First-principles data

revPBE run on (110)-oriented B2 CoFe surface (No. 221), 8.0 Å film (remark: doubtful: it includes the strain energy of another functional's geometry) finished: surface energy γ = 2.5 J/m^2
r²SCAN run on CoPtSi2, (010) film, about 12 Å thick (on the ordered crystal's own axes), with Ni for the outermost Pt finished: average DOS within approximately ±0.2 eV of the Fermi level = 0.284 states/eV per atom
LDA run on AuCoSi2 (No. 31) finished: average DOS within approximately ±0.2 eV of the Fermi level = 0.326 states/eV per atom
PBEsol run on ordered Zr0.5Ti0.5Ge0.5Si1.5 (No. 5) finished: average DOS within approximately ±0.2 eV of the Fermi level = 0.356 states/eV per atom
MACE-MPA-0 (machine-learned potential) run on beta-yttrium disilicate (No. 12), neutral vacancy on the O sublattice (V(O)) (site 1 of 3), 33-atom cell, from the pure elements finished: defect formation enthalpy ΔHf = 6.3 eV
LDA run on N6Sc5Y (No. 12) (remark: doubtful: it includes the strain energy of another functional's geometry) finished: formation energy from the elements = -2.5 eV/atom
PBEsol run on (110)-oriented zinc-blende Si0.5Ge0.5 surface (No. 216), 9.8 Å film, hydrogen-capped finished: E_vac − E_CBM = 3.5 eV
WC run on Li9Bi2Sb (Immm) finished: computed energy band gap = 0.5 eV